{"formula": "Cl-terminated (-111) surface of monoclinic HfO2 with 9.2 Cl atoms per nm²", "case": "reaction Hf* + Cl* + CH3OH(g) → Hf(OCH3)* + HCl(g) at a top Hf atom (originally bonded to 4 O and 3 Cl), 1.31 nm² supercell", "xc": "rev-vdW-DF2//r²SCAN+rVV10", "remark": "not checked against measurements; includes the strain of a crowded layer; may include a rearrangement of the surface", "ΔE of ligand uptake [eV]": -0.54}
{"formula": "fluorinated α-Al2O3(0001), with 10.2 F per nm²", "case": "reaction Al* + F* + HCOOH(g) → Al(HCOO)* + HF(g) at a top Al atom (originally bonded to 3 F and 3 O), in a rebuilt form of the surface, 1.37 nm² cell", "xc": "rev-vdW-DF2//r²SCAN+rVV10", "remark": "not checked against measurements; the starting site has a lower form; the surface has many rebuilt forms, and lower ones may exist", "ΔE of ligand uptake [eV]": -0.75}
{"formula": "(100) HfF4 surface", "case": "reaction Hf(NMe2)2* + F* + HNMe2(g) → Hf(NMe2)3* + HF(g) at a top Hf atom (originally bonded to 6 F), 1.52 nm² supercell", "xc": "HSE06-D3(BJ)//r²SCAN+rVV10", "remark": "not checked against measurements; a state may be metastable", "ΔE of ligand uptake [eV]": 2.09}
{"formula": "five-coordinate site of α-AlF3(01-12)", "case": "reaction Al* + NH3(g) → Al(NH3)* at a top Al atom (originally bonded to 5 F), 1.92 nm² supercell", "xc": "RPBE//r²SCAN+rVV10", "remark": "not checked against measurements", "ΔE of ligand uptake [eV]": -1.69}
{"formula": "fluorinated (-111)-oriented slab of monoclinic HfO2 with 18.3 × 10¹⁴ fluorine atoms per cm²", "case": "reaction Hf(Me2amd)* + F* + H(Me2amd)(g) → Hf(Me2amd)2* + HF(g) (Me2amd = N,N'-dimethylacetamidinate) at a top Hf atom (originally bonded to already come out onto the surface, 6.3 Å from its site, and has 6 F), reconstructed surface, 1.31 nm² cell", "xc": "HSE06-D3(BJ)//r²SCAN+rVV10", "remark": "not checked against measurements; includes a rearrangement of the surface; the surface has many rebuilt forms, and lower ones may exist; the surface is metastable, as it has a lower form", "ΔE of ligand uptake [eV]": -0.84}